We ran HISS on SiZr$_{2}$ (I4/mcm) and found that its density of electronic states g(E) within roughly 0.2 eV on either side of the Fermi level is 0.357 states/eV per atom.